compound & symmetry & case & functional & remark & V/N [A^3/atom] \\
\hline
monoclinic AuSbSe & C2/m & pressure: 6 GPa & PBEsol & - & 22.2 \\
trigonal SrCd$_3$Au$_4$ & P3m1 & - & PBEsol & - & 21.9 \\
tetragonal MnFeGe$_2$ & P4/mmm & - & PBEsol & - & 11.9 \\
trigonal Pb$_4$CGe$_3$ & P3m1 & - & SevenNet-l3i5 (machine-learned potential) & doubtful: it relaxed to a cell whose proportions differ from the given one's by over 8% & 28.7 \\